Simulation summary

At the PET-MAD-S 1.6 (machine-learned potential) level, Te_Sb in CuPt-ordered In2AsSb (substituted fraction x = 1/7) shows a substitution energy of -0.6 eV.
According to GGA-PBEsol, the (10-11) Mo2N surface [R-3m] (7.4 Å slab) has a density of states within about 0.2 eV of the Fermi level of 0.661 states/eV per atom.
At the GGA-PBEsol level, the (110) rutile MgF2 surface (9.8 Å slab) shows a mean distance to the nearest neighbour of 1.952 Å, a distance between the film's outermost nuclei of 9.118 Å and a shortest distance between two atoms of 1.904 Å.
At the GGA-PBE level, V_Sc^× (site 2 of 2) in Sc4InGaN6 [C2/m] (24-site supercell, all Δμ = 0 relative to the elemental phases) shows a formation energy of 9.0 eV.